{"formula": "atomic N adsorbed on Ru(0001) precovered with 1.3 PhEt per nm²", "case": "1.59 nm² cell, PhEt: ethylbenzene", "xc": "rev-vdW-DF2", "shortest N–Ru bond length between adsorbate and surface [Å]": 1.92}